DFT results

formula & symmetry & case & theory & E_vac − E_F [eV] \\
\hline
W2B (211) & I4/mcm & - & GGA-PBE & 4.78 \\
U2W3Si4 (010) & P21/c & - & r2SCAN meta-GGA & 3.15 \\
La5P4Se (001) & Immm & - & r2SCAN+rVV10 & 2.66 \\
La2Ir3Ga (0001) & R-3m & - & r2SCAN meta-GGA & 2.64 \\
KPdTe (001) & P4/nmm & - & r2SCAN+rVV10 & 1.85 \\
SrNiSn2 (001) & Cmcm & treated as non-magnetic & GGA-PBE & 3.74 \\
Hf2TaSe2S4 (0001) & R-3m & - & r2SCAN meta-GGA & 5.48 \\
L10 VPt (112) & - & - & GGA-PBE & 4.18 \\